Q: What does HISS give for the P vacancy-F complex in the near-interface region of Al2O3 on In-terminated (001) InP (2.0 Å into the InP from interface 1, the upper cation-terminated (001) face of InP against Al2O3) (remark: one site in one model; includes a wider rearrangement of the stack; its depth differs with its charge; the same calculation in HSE06 missed its lab check)?
A: The trap energy E_T − E_V for the +2/0 transition, with respect to the InP valence band is 0.62 eV.

Task: estimate the r2SCAN result for interstitial hydrogen near the interface of a HfO2 layer on In-terminated InP(001) (4.3 Å into the amorphous HfO2 from interface 1, the upper cation-terminated (001) face of InP against HfO2, bonded to 1 O at charge +1, bonded to 3 Hf at charge -1) (remark: one site in one model; one charge is only metastable; includes a wider rearrangement of the stack; its depth differs with its charge; the same calculation in HSE06 missed its lab check).
Answer: trap energy E_T − E_V for the +1/-1 transition, with respect to the InP valence band 1.71 eV